{"formula": "NH2/NH-terminated β-Si3N4(0001) (6.0 NH2 nm⁻², 6.0 NH nm⁻²)", "case": "band of the antisymmetric N-H stretch of NH2 bonded to Hf (3 modes per cell) at the reacting site before the step N-H* + N-Hf(NH2)3* → (N)2Hf(NH2)2* + NH3 (earlier: HfCl4 binds at N-H and loses Cl as HCl, then NH3 replaces the grafted group's Cl with NH2, releasing HCl (three times)), supercell cross-section 1.5 nm²", "xc": "r2SCAN+rVV10", "remark": "such values missed their lab check in r2SCAN+rVV10", "harmonic wave number of the lowest-energy mode in the band [cm⁻¹]": 3553, "harmonic vibrational frequency of the band's highest mode [cm⁻¹]": 3574}
{"formula": "amorphous oxide of In and Zn in the atomic ratio 1:2", "case": "Zn atom (bonded to 4 O; 3.93 Å from the defect) at an O vacancy with one H 2.9 Å away (charge -1; as H on metal; the missing O was bonded to 1 In and 3 Zn; the metals nearest to the vacant site are Zn at 1.5 Å, Zn at 1.6 Å, Zn at 1.9 Å, In at 2.7 Å and In at 2.9 Å)", "xc": "r2SCAN", "remark": "not checked against measurements; a learned potential made the glass; metals trap two of the electrons, and in HSE06 such forms are almost never as stable as charge +1; without the cell's charged background, about 0.2 eV higher per unit of positive charge; with the core hole its sign may differ", "ΔE_B(Zn 1s, initial state) with respect to the pristine-film Zn average [eV]": 0.07, "defect-induced initial-state shift in the Zn 1s binding energy of the same atom [eV]": 0.04}
{"formula": "hexagonal La2O3", "sg": "No. 164", "case": "O self-interstitial, total spin moment of 0 μB in the +2 charge state and 1 μB in the +1 charge state, with a metastable structure in the +1 charge state", "xc": "HSE06", "remark": "one charge is never the lowest (negative U); the host also self-traps holes; from an extrapolated curve; such barriers missed their lab check, and real ones can be far lower", "activation barrier for capture of a hole at charge +1, Marcus model [eV]": 0.31}
{"formula": "gaseous MoMeF2", "case": "name: difluoro(methyl)molybdenum", "xc": "binary-encounter-Bethe (BEB) theory on G0W0 levels//ωB97X-D3(BJ)", "remark": "not checked against measurements", "maximum total electron-impact ionization cross section [Å²]": 10.7, "electron energy at the ionization cross section maximum [eV]": 88}
{"formula": "transition state of the gas-phase protolysis Nb((CH3)3CN)(N(CH3)2)3 + (CH3)3CNH2 → Nb((CH3)3CNH)((CH3)3CN)(N(CH3)2)2 + HN(CH3)2", "case": "reaction path with 2S+1 = 1", "xc": "ωB97X-D3(BJ)", "breaking niobium–nitrogen bond distance [Å]": 2.26, "Mayer bond order (MBO) of the Nb–N bond being broken": 0.55, "breaking hydrogen–nitrogen bond distance [Å]": 1.29, "Mayer bond order (MBO) of the H–N bond being broken": 0.46, "d(Nb–N) of the forming bond [Å]": 2.29, "Mayer bond index for the forming Nb-N bond": 0.56}
{"formula": "amorphous oxide of In and Ga in the atomic ratio 3:1", "case": "O atom (bonded to 2 In and 1 Ga at 1.82 to 2.30 Å), defect-free quenched configuration #8", "xc": "r2SCAN", "remark": "such values missed their lab check; a learned potential made the glass", "C_Q (e²qQ/h) of ¹⁷O [MHz]": 4.72, "quadrupole asymmetry parameter η": 0.44}
{"formula": "MgO", "case": "pair made of N incorporated on the O sublattice and Al incorporated on the Mg sublattice, minimum-energy configuration at every charge state", "xc": "DD-r2SCAN", "remark": "the pair may not be bound; the supercell may bias an open shell's anisotropy; not checked against measurements", "lowest principal value of the elastic dipole tensor for q = +2, E_F = E_VBM (positive = expansive) [eV]": 2.0, "intermediate principal value of the force dipole tensor (elastic dipole, positive for dilation of the crystal) in the +2 charge state, E_F at the valence band top [eV]": 3.8, "P_1 in the +2 charge state for E_F = E_v (elastic dipole principal values ordered P_1 ≥ P_2 ≥ P_3, positive for dilatation of the crystal) [eV]": 3.8}
{"formula": "corundum (Al2O3)", "case": "Pb incorporated on the Al sublattice, M_tot = 1 μ_B at q = 0, M_tot = 0 μ_B at q = -1", "xc": "HISS", "generalized coordinate change ΔQ, charge states 0/-1 [amu^½ Å]": 2.41, "largest shift in atomic position between the relaxed 0 and -1 charge states [Å]": 0.14}